Simulation summary

1. gamma-VH2 [Fm-3m], W substituting for V, 1 in 16: r2SCAN substitution energy 1.60 eV
2. (001) zinc molybdate surface [P2/c], slab thickness = 9.7 Å: HSE06 mean distance to the nearest neighbour 1.784 Å, distance between the film's outermost nuclei 9.611 Å, shortest distance between two atoms 1.742 Å
3. Al<sub>2</sub>Ba<sub>3</sub>GeSi, (100)-oriented slab, about 11 Å thick, orientation given in the ordered crystal's axes, with zinc in place of the outermost aluminum: HSE06 work function 2.69 eV
4. As<sub>5</sub>Ga<sub>6</sub>InP<sub>2</sub> [Imm2], neutral Ga vacancy (site 5 of 6), 28-atom host supercell, chemical potentials taken from the elemental phases: PET-OMat-S+D3(BJ) (machine-learned potential) defect formation energy 3.58 eV